Calculations on an added O atom (bonded to 6 Ti at 2.19 to 2.21 Å; 4.3 Å into the electrode from the electrode's outer plane) at O on N's site (4.3 Å into the electrode from the electrode's outer plane) in a stack of amorphous ZrO₂ film with TiN(001) top and bottom electrodes and 5.2 × 10¹⁴ cm⁻² of extra oxygen with LAK ΔSCF on r²SCAN geometries (remark: atoms' shifts narrowly missed their lab check; one small model of the interface; the shift's zero is unsure by a few tenths of an eV; includes this model's interface dipole) yield a core-level O 1s binding-energy shift (relative to the mean line 3 to 5.5 Å from the metal in the amorphous ZrO2 without the defect) of 1.62 eV.

With r²SCAN ΔSCF, we obtain for an O atom (neighbours Zn at 1.91 Å (which has 5 O), Zn at 1.92 Å (4 O), In at 2.24 Å (4 O); 3.1 Å from the defect) at an O vacancy (charge 0; the missing O was bonded to 3 In; nearest metals In at 1.3 Å, In at 1.7 Å, In at 3.4 Å, Zn at 3.5 Å and In at 3.5 Å) in amorphous In-Zn oxide (In:Zn = 2:1) (remark: not checked against measurements; a learned potential made the glass; the structure isn't a minimum in HSE06; it may ionize in a larger cell; includes a lasting rearrangement of the glass) a core-level O 1s binding-energy shift (relative to its element's mean in the defect-free film) of -0.92 eV.

Calculations on an O atom (bonded to 3 Al at 1.87 to 1.90 Å; 5.0 Å from the defect's centre; 4.5 Å into the amorphous Al2O3 from the other interface) at an O vacancy (charge +2; 6.7 Å into the amorphous Al2O3 from the interface) in a stack of Al₂O₃ film on the Si(001) substrate with r²SCAN ΔSCF on HSE06 geometries (remark: atoms' shifts narrowly missed their lab check; one small model of the interface; includes a wider rearrangement of the stack; atoms move off their sites) yield a core-level O 1s binding-energy shift (relative to the mean line inside the amorphous Al2O3 without the defect) of 0.80 eV.

With PBEsol ΔSCF on HSE06 geometries, we obtain for an O atom (bonded to 3 Al at 1.79 to 1.89 Å; 2.8 Å from the defect's centre; 2.6 Å into the amorphous Al2O3 from the interface) at an O vacancy (charge 0; 0.8 Å into the amorphous Al2O3 from the interface) in a stack of Al2O3 on cation-terminated In0.5Ga0.5As(001) (remark: atoms' shifts narrowly missed their lab check; one small model of the interface; the alloy is an ordered stand-in; atoms move off their sites) a core-level O 1s binding-energy shift (relative to the mean line inside the amorphous Al2O3 without the defect) of 0.18 eV, an initial-state part of the O 1s shift (relative to the mean line inside the amorphous Al2O3 without the defect) of 0.64 eV and a final-state (screening) part of the O 1s shift (relative to the mean line inside the amorphous Al2O3 without the defect) of -0.46 eV.

Calculations on an O atom (bonded to 3 Hf at 2.02 to 2.38 Å and 1 Zn at 2.04 Å; 1.4 Å from the defect's centre; 3.5 Å into the amorphous HfO2 from the interface) at an O vacancy (charge +2; 3.1 Å into the amorphous HfO2 from the interface) in a stack of amorphous HfO2 on amorphous InGaZn4O7 with HSE06 ΔSCF (remark: atoms' shifts narrowly missed their lab check; one small model of the interface; includes a wider rearrangement of the stack) yield a core-level O 1s binding-energy shift (relative to the same atom without the defect) of 0.92 eV.

Calculations on a hydroxyl's O at interstitial H (charge -1; with two electrons trapped on metals) in amorphous indium gallium zinc oxide with an atomic ratio of In:Ga:Zn = 5:1:6 with LAK ΔSCF on r²SCAN geometries (remark: a learned potential made the glass; without the cell's charged background, about 0.2 eV higher per unit of positive charge; most sites may ionize in a larger cell; some sites aren't minima in HSE06; most sites include a lasting rearrangement of the glass; most sites are probably less stable than at charge +1) yield a core-level O 1s binding-energy shift (relative to its element's mean in the defect-free film, mean over the 7 sites where it's bonded to 1 In and 2 Zn) of 1.63 eV.

With r²SCAN ΔSCF on r²SCAN+rVV10 geometries, we obtain for an O atom (in O2S; bonded to S) of reacted SO2 (turned into CH3O2S (with CH3 from the slab, on Si)) on (101)-oriented α-cristobalite SiO₂ with surface concentrations of 2.4 × 10¹⁴ OSi(CH3)3/cm² and 2.4 × 10¹⁴ OH/cm² (coverage 0.61 per nm²) (remark: not checked against measurements; one of several forms of this termination; other products may be lower) a core-level O 1s binding-energy shift (relative to O bonded to S in gaseous SO2) of -3.82 eV, an initial-state part of the O 1s shift (relative to O bonded to S in gaseous SO2) of -2.60 eV and a final-state (screening) part of the O 1s shift (relative to O bonded to S in gaseous SO2) of -1.22 eV.

With r²SCAN ΔSCF, we obtain for Ga on Al's site next to La on Al's site in alpha-Al2O3 in R-3c (charge 0, atom: O with 2 Al at 1.84 to 1.94 Å, 1 Ga at 1.88 Å and 1 La at 2.46 Å, 1.9 Å from the defect) (remark: such values missed their lab check) a core-level O 1s binding-energy shift (relative to the perfect crystal) of -0.54 eV, an initial-state part of the O 1s shift (relative to the perfect crystal) of -0.19 eV and a final-state (screening) part of the O 1s shift (relative to the perfect crystal) of -0.35 eV.